First-principles data

Ir(CH2CHCH2)(CO)3* dissociation into Ir(CH2CHCH2)(CO)2* and CO* on O-precovered Ir(211) (7.7 O/nm²) (surface cell area 1.82 nm²) was studied in rev-vdW-DF2 (remark: this method missed its lab check on clean surfaces' barriers; an adsorbed state may be short-lived; it may split as it lands), where its activation barrier from the adsorbed reactant equals 0.02 eV.

Within DFT (r2SCAN), a Zn atom (bonded to 4 O; 3.81 Å from the defect) at interstitial H (charge -1; as a hydroxyl; nearest metals Zn at 2.4 Å, Ga at 2.4 Å, Ga at 2.6 Å, Ga at 2.8 Å and Zn at 3.1 Å) in amorphous In-Ga-Zn-O (In:Ga:Zn = 1:3:6) (remark: not checked against measurements; a learned potential made the glass; metals trap two of the electrons, and in HSE06 such forms are almost never as stable as charge +1; without the cell's charged background, about 0.2 eV higher per unit of positive charge; with the core hole its sign may differ) is found to have an initial-state Zn 1s binding-energy shift (relative to its element's mean in the defect-free film) of -0.14 eV and an initial-state Zn 1s binding-energy shift (relative to the same atom without the defect) of 0.13 eV.

An ordered monolayer of the thiol C18H38S (R-SH → RS* + H*, R = octadecyl, H* on a surface anion) on bare β-Ga2O3(010) was studied in rev-vdW-DF2 (remark: not checked against measurements; the uncoated surface has a lower, rebuilt form; a small difference, which magnifies errors; at one density or more, includes a rearrangement of the surface), where its reaction energy per added molecule (on going from 1.46 to 2.91 per nm², negative if favourable) equals -3.3 eV.

a free-standing (0001) film of 7 cation layers cut from wurtzite (P63mc) GaN (2×2 cell, with 3 × (OH⁻ added on the positive face and H⁺ added on the negative face), doped with 1 In for Ga per 35 Å² cell, dopants in the outermost cation layer at the polarization's negative face) was studied in r2SCAN+rVV10 (remark: not checked against measurements), where its mean effective coordination number of In equals 4.0, its mean bond length of In equals 2.084 Å, its mean Bader charge of In equals 1.58 e and its mean change in the bond vectors far from the dopants equals 0.00 Å.

Within hybrid DFT (HSE06), Os on Al's site in wurtzite AlN [P63mc] (charge +3, spin 1, about C3v symmetry, nucleus: N with 1 Os at 1.90 Å and 3 Al at 2.01 Å, 1.9 Å from the atom with the most spin) is found to have a net p spin on the atom (in its PAW sphere) of 0.107 electrons.

the aqueous conversion of [Zn(C4H13N3)(H2O)3]²⁺ (octahedral, singlet, ligand bound by 3 amine N) to [Zn(C4H13N3)(H2O)]²⁺ (tetrahedral, singlet, ligand bound by 3 amine N) (balanced by liquid water; ligand, in any protonation state: diethylenetriamine) was studied in r2SCAN-D4/SMD//B3LYP-D4 with no outer waters (remark: not checked against measurements), where its standard Gibbs energy change at 25 °C equals 8.4 kJ/mol.

AlHI* → AlH* + I* on Al/Cu-terminated θ-CuAl2(101) was studied in harmonic transition-state theory on r2SCAN+rVV10//rev-vdW-DF2 (remark: the same calculation in rev-vdW-DF2 missed its lab check on barriers), where its log10 of the forward rate constant in s⁻¹ (200 °C) equals 10.3, its log10 of the forward rate constant in s⁻¹ (300 °C) equals 10.6, its log10 of the forward rate constant in s⁻¹ (400 °C) equals 10.8 and its log10 of the backward rate constant in s⁻¹ (300 °C, per site at unit coverages) equals 8.1.

A Ga atom (bonded to 5 O at 1.85 to 2.06 Å) in amorphous In-Ga-Zn-O (In:Ga:Zn = 2:3:1) (defect-free quenched configuration #5) was studied in HSE06 on r2SCAN geometries (remark: such values missed their lab check; a learned potential made the glass), where its quadrupole coupling C_Q of ⁷¹Ga equals -14.7 MHz.

gaseous Ti(OMe)3(OSiMe3) (name: trimethoxo(trimethylsiloxo)titanium) was studied in ωB97M-V without VV10//ωB97X-D3(BJ) (remark: not checked against measurements), where its mean static electronic polarizability equals 23.2 Å³.

Within HSE06 ΔSCF, a C atom (bonded to 4 Si at 1.88 to 1.91 Å; 2.8 Å from the defect's centre; 1.3 Å into the 4H-SiC from the interface at the Si face (0001) of 4H-SiC) at interstitial H (charge 0; spin moment 1 μB; 1.5 Å into the amorphous SiO2 from the interface at the Si face (0001) of 4H-SiC) in a stack of 4H-SiC substrate with its polar faces covered by nitrided SiO2 (remark: atoms' shifts narrowly missed their lab check; one small model of the interface; the mean of any spin-split line; includes a wider rearrangement of the stack; atoms move off their sites) is found to have a core-level C 1s binding-energy shift (relative to the mean line inside the 4H-SiC without the defect) of 0.16 eV.

the gas-phase ligand exchange Ta((CH3)3CN)(N(CH3)2)3 + SiH2Cl2 → TaH((CH3)3CN)(N(CH3)2)2 + SiHCl2N(CH3)2 was studied in ωB97X-D3(BJ), where its Ta-H distance (new bond in the first product) equals 1.82 Å, its Ta-H Mayer bond order (new bond in the first product) equals 0.98, its Hirshfeld charge on the Ta in the first product equals 0.59 e, its Si-N distance (new bond in the second product) equals 1.69 Å, its Si-N Mayer bond order (new bond in the second product) equals 1.24 and its Hirshfeld charge on the Si in the second product equals 0.37 e.

A Cl atom (bonded to Al of the surface; accepting an H bond from O) of reacted HCl (split into Cl (on Al) and H (on O)) on Al2O3(1-102) (α phase, hydroxylated, terminal OH: 4.1 nm⁻², bridging OH: 4.1 nm⁻²) (surface coverage 0.82 nm⁻²) was studied in r2SCAN ΔSCF on r2SCAN+rVV10 geometries (remark: its lab check passed, but had no case like this; other products may be lower), where its core-level Cl 2p3/2 binding energy (from the vacuum level of the adsorbate-free surface, calibrated to one measured line) equals 203.46 eV.

An oxygen–boron defect pair (O_i–B_Si) in 4H-silicon carbide (4H polytype, charge -1, Cs symmetry, local vibrational mode: the 3rd highest of 5) was studied in DFT (r2SCAN) (remark: may lie within the host's longitudinal optical band), where its share of the mode's kinetic energy (on the defect's B) equals 0.35, its share of the mode's kinetic energy (on a C 1.42 Å from the defect's O) equals 0.26, its share of the mode's kinetic energy (on the defect's O) equals 0.06, its share of the mode's kinetic energy (on a C 1.75 Å from the defect's B) equals 0.06, its share of the mode's kinetic energy (on a C 1.72 Å from the defect's B) equals 0.04 and its share of the mode's kinetic energy (on a C 1.73 Å from the defect's B) equals 0.04.

A hydrogen–lanthanum defect pair (H_i–La_Zr) in monoclinic zirconium dioxide [P21/c, monoclinic] (charge -1, spin 1/2, about C1 symmetry, nucleus: Zr with 7 O at 2.04 to 2.26 Å, 3.34 Å from the atom with the most spin) was studied in r2SCAN on HSE06 geometries (remark: hardly checked against measurements for such a metal; this charge is never the stable one; much of the isotropic part may be the PAW potential's error; the isotropic part is numerically unsure by about 3 MHz; the orbital term is left out, and may be large; the isotropic part lacks core polarization; in a test radical the isotropic part was over 25% off the all-electron value), where its isotropic ⁹¹Zr hyperfine coupling a equals 9.73 MHz.

manganese atom replacing aluminum at the Σ3 [1-10](112) symmetric tilt grain boundary in IrAl of CsCl type (solute concentration at the boundary of 1 atom/0.88 nm²) was studied in RPBE (remark: not checked against measurements), where its segregation energy from a substitutional site in bulk IrAl (negative if bound) (most stable site) equals -0.06 eV.

Within LC-ωPBE-D3(BJ)/SMD//B3LYP-D4, the reaction of water with Si(SiH3)3-F (a cluster model for silicon previously etched with a halogen) that breaks the Si-F bond in aqueous solution (1 further explicit water, in pure water, an alternative to the lowest path found, associative path) (remark: this method missed its lab check) is found to have a Gibbs energy barrier at 25 °C (largest rise from the reactants or any minimum reached first) of 110.8 kJ/mol.

Within rev-vdW-DF2, CoCp2 adsorbed on bare TiN(111), ending in Ti (intact molecule, surface coverage 1.08 nm^-2) (remark: the same calculation in r2SCAN+rVV10 missed its lab check; partly dissociated, with a bond stretched by over 18%) is found to have an adsorption energy (negative if bound) of -6.40 eV.

Within rev-vdW-DF2, MoO2Br2(a) + H(a) → MoO2Br(a) + HBr(a) on Mo5Si3(110) (Si-terminated) (remark: this method puts whole depositions too far uphill) is found to have a reaction energy (each species adsorbed separately) of 1.24 eV.

Within PBE0-D3(BJ)//ωB97X-D3(BJ), the gas-phase ligand exchange Pt(CH3)2(cod) + Zn(C2H5)2 → Pt(C2H5)(CH3)(cod) + Zn(C2H5)(CH3) (cod: 1,5-cyclooctadiene) (remark: not checked against measurements) is found to have a reaction enthalpy at 298 K of -10.7 kJ/mol.

Within r2SCAN ΔSCF on r2SCAN+rVV10 geometries, an O atom (bonded to 3 Pt of the surface) of the adsorbed product of the step OMe* → O* + CH3* (earlier: OMe is adsorbed alone) on clean Pt(111) (surface coverage 0.94 nm⁻²) (remark: the program warned about the relaxation's electronic state; the product may have lower forms) is found to have a core-level O 1s binding energy (from the Fermi level, calibrated to one measured line) of 529.84 eV.

Within HSE06 ΔSCF on r2SCAN+rVV10 geometries, a surface O atom (bonded to H and Si, and to Hf of the adsorbate; level with the adsorbate-free surface's top heavy atom) beside the adsorbed product of the step O-HfCl3* + AcOH → O-HfCl2(OAc)* + HCl (earlier: HfCl4 binds at O-H and loses Cl as HCl) on silanol-terminated SiO2 (α-cristobalite, (101) face) with 4.9 single ≡Si–OH sites per nm² (surface coverage 0.61 nm⁻²) (remark: its lab check passed, but had no case like this; the product may have lower forms) is found to have a core-level O 1s binding energy (from the vacuum level of the adsorbate-free surface, calibrated to one measured line) of 539.53 eV and a core-level O 1s binding-energy shift (relative to the substrate's own line) of 1.58 eV.

An In atom (neighbours O at 2.14, 2.17, 2.17, 2.22 and 2.38 Å; H at 1.89 Å; nearest metal Ga at 3.13 Å; 1.89 Å from the defect) at interstitial H (charge -1; as H on metal; nearest metals In at 1.9 Å, In at 2.3 Å, Ga at 3.0 Å, Ga at 3.1 Å and In at 3.2 Å) in a-InGaO (In:Ga = 2:1) was studied in r2SCAN ΔSCF (remark: not checked against measurements; a learned potential made the glass; usually not the lowest form at this charge; without the cell's charged background, about 0.2 eV higher per unit of positive charge), where its core-level In 3d binding-energy shift (relative to its element's mean in the defect-free film) equals -0.48 eV.

Boron interstitial migration in dititanium nitride (Ti2N) [P42/mnm, tetragonal] (transition state (highest barrier) for 3D diffusion, B surrounded by 6 Ti, host N off its lattice positions) was studied in DFT (r2SCAN), where its vibrational energy ħω of B in the fixed host (lowest of three modes) equals 54 meV, its vibrational energy ħω of B in the fixed host (middle of three modes) equals 68 meV and its vibrational energy ħω of B in the fixed host (highest of three modes) equals 97 meV.

the H3O⁺-assisted cleavage of the Si–N bond of Si(NHSiH3)(NH2)2-NHSiH3 (a Si3N4 model cluster) by H3PO4 in water (3 extra explicit H2O, [preassociated etchant] = 1 M, associative mechanism) was studied in LC-ωPBE-D3(BJ)/SMD//B3LYP-D4 (remark: this method missed its lab check; the change with temperature is unreliable; probably overstates the barrier, as another protonated group would leave first; ωB97M-V's Si-N barriers are far below those from measured etch rates), where its log10 of the Eyring rate per bond in s⁻¹ (80 °C, 1 mol/L of preassociated etchant) equals 6.9 and its log10 of the Eyring rate per bond in s⁻¹ (160 °C, 1 mol/L of preassociated etchant) equals 8.2.

carbon ingress at the Si/Ti-terminated (0001) face of Ti5Si3 (2.1 C atoms/nm², from the lowest-energy site within 2.15 Å below the surface to the lowest-energy site at a depth of 2.15–4.3 Å) was studied in RPBE on rescaled rev-vdW-DF2 geometries (remark: not checked against measurements), where its overall barrier (without zero-point energy) equals 3.46 eV.

Within r2SCAN+rVV10, the reaction O-H* + Ti(NMe2)4 → O-Ti(NMe2)3* + HNMe2 (first ligand exchange) on GaN(0001) with θ(OH) = 0.75 and θ(H2O) = 0.25 per top-layer Ga atom (1.05 nm² surface cell) (remark: other bonds change too; the polar slab has an unscreened field; the saddle covers only a later part of the step; the saddle may be that of another motion) is found to have a H-N distance at the transition state (a bond that the reaction forms) of 1.04 Å, a Ti-O distance at the transition state (a bond that the reaction forms) of 2.60 Å, a O-H distance at the transition state (a bond that the reaction breaks) of 2.62 Å, a Ti-N distance at the transition state (a bond that the reaction breaks) of 2.15 Å and a lower bound on the transition state's imaginary frequency of 48 cm-1.

A gallium vacancy in gallium phosphide (GaP) (total magnetic moment 2 μB for q = -1 and 1 μB for q = -2) was studied in hybrid DFT (HSE06), where its mass-weighted displacement ΔQ between the charge states (-1/-2) equals 2.63 amu^½ Å and its largest displacement of an atom between the charge states (-1/-2) equals 0.22 Å.

Within ωB97X-D3(BJ), the gas-phase reaction Ru(cyclo[CHCHCHCHN])(EtCp) + C6H5OH → Ru(OC6H5)(cyclo[CHCHCHCHN]) + EtCpH (second reactant: a molecular model of a phenolic hydroxyl; surface modeled: an oxidised carbon mask, or a resist; EtCpH: 1-ethylcyclopentadiene) is found to have a H-C distance (new bond in the second product) of 1.11 Å and a H-C Mayer bond order (new bond in the second product) of 0.92.

heavily hafnium-doped GaN (P63mc, 6.25% of the gallium replaced, 2.7×10²¹ dopant atoms/cm³) (periodic dopants in the neutral charge state, lattice vectors of the r2SCAN-relaxed undoped host, spin-orbit effects omitted) was studied in DFT (r2SCAN) (remark: the same calculation in HSE06 missed its lab check), where its rise of the absorption edge (undoped host with as many electrons in rigid bands) equals 2.209 eV, its optical effective mass (undoped host with as many electrons in rigid bands) equals 0.638 m_e and its unscreened plasma energy (undoped host with as many electrons in rigid bands) equals 2.44 eV.

Within PW6B95-D3(BJ)//ωB97X-D3(BJ), the product complex of the gas-phase ligand exchange Pt(CH3)3Cp + Al(CH3)3 → Pt(CH3)4 + Al(CH3)2Cp (singlet) (remark: not checked against measurements) is found to have an enthalpy at 298 K relative to the separated reactants of -26.8 kJ/mol.

Within RPBE, nickel germanide (NiGe) [Pnma, orthorhombic] (MnP-type phase, cell edges b < a < c, stretched along [001] with zero transverse and shear stresses) (remark: the same calculation in r2SCAN missed its lab check) is found to have an ideal tensile strength (first peak of the true stress) of 6.59 GPa.

the aqueous conversion of [Zr(C2O4)2(OH)(H2O)3]⁻ (dodecahedral, singlet, ligand bound by 4 carboxyl O) to [Zr(C2O4)2(OH)(H2O)]⁻ (octahedral, singlet, ligand bound by 4 carboxyl O) (balanced by liquid water; ligand, in any protonation state: oxalate) was studied in PBE0-D3(BJ)/SMD//B3LYP-D4 with no outer waters (remark: not checked against measurements), where its standard Gibbs energy change at 25 °C equals -8.7 kJ/mol.